Calculated properties

Sc on W's site in free-standing monolayer 2H-WSe2
functional: r²SCAN+rVV10
remark: a further charge may be stable
favored charge state with the Fermi energy at the gap centre: -1 e

W interstitial inside the layer of free-standing monolayer 2H-MoS2
functional: r²SCAN+rVV10
favored charge state with the Fermi energy at the gap centre: 0.00 e

NO on P's site in free-standing monolayer phosphorene
functional: HSE06 hybrid DFT
favored charge state with the Fermi energy at the gap centre: 0.00 e
only thermodynamically stable charge state: 0.00 e

complex of substitutional Si_B and a neighboring H adatom in an isolated h-BN monolayer
functional: HSE06 hybrid DFT
favored charge state with the Fermi energy at the gap centre: 0.00 e
only thermodynamically stable charge state: 0.00 e